DFT results

With HSE06 ΔSCF on r²SCAN geometries, we obtain for an In atom (neighbours O at 2.09, 2.10, 2.12, 2.17 and 2.50 Å; nearest metal In at 3.18 Å; 2.4 Å from the defect) at an O vacancy (charge +2; the missing O was bonded to 3 In and 1 Zn; nearest metals In at 2.1 Å, Zn at 2.2 Å, In at 2.4 Å, In at 2.9 Å and Ga at 3.0 Å) in InGaZnO4 in the amorphous state (remark: not checked against measurements; a learned potential made the glass; without the cell's charged background, about 0.2 eV higher per unit of positive charge) a core-level In 3d binding-energy shift (relative to its element's mean in the defect-free film) of 0.54 eV.